DFT results

According to r2SCAN, AlGa3N3Sb [Cm, monoclinic] has an average Ga-site bond length (3 nearest neighbors) of 2.051 Å. According to r2SCAN, Pb9Te2Se [C2/m] (remark: without LO-TO splitting) has an ω_max(Γ) of 122 cm^-1. According to r2SCAN, Lu2CrO6 [I-42m] has a static εr of 12.2. At the TASK level, NaCuHgSiSSe3 [P1] shows a calculated band gap Eg of 0.95 eV. According to HSE06, GaMn2Re [Fm-3m, cubic] (remark: doubtful: the cells may be in different spin or electronic states, so their differences needn't come from the stated change) has an electronic density of states near the Fermi level (within about 0.2 eV) of 0.237 states/eV per atom and an average electron speed at the Fermi level of 3.511 10⁵ m/s. According to r2SCAN, TiLiNO [P-6m2, hexagonal] has a mh* (harmonic average over directions) of 1.143 m0. According to LAK, ZnCuAu2 [P4/mmm, tetragonal] has an electronic density of states near the Fermi level (within about 0.2 eV) of 0.258 states/eV per atom. At the r2SCAN level, PdTi6Sb2 [P-62m, hexagonal] shows an electronic density of states near the Fermi level (within about 0.2 eV) of 0.763 states/eV per atom. At the HSE06 level, LuAc3O6 [Cm, monoclinic] shows a bulk modulus B of 78 GPa. At the PBEsol level, AgLa5 [P4/mmm, tetragonal] (ε_biax = +2% in the (110) plane) shows a V/N of 31.7 A^3/atom. According to PBEsol+D3(BJ), H2Mg2O3 [P-3m1] has a calculated lowest direct band-gap energy E_dir of 4.251 eV. According to HSE06, AuNiCo4 [P4/mmm, tetragonal] (remark: doubtful: the run may have ended in a false, metastable or unconverged electronic or spin state) has a lowest zone-centre optic mode frequency (negative when imaginary) of -98.37 cm^-1.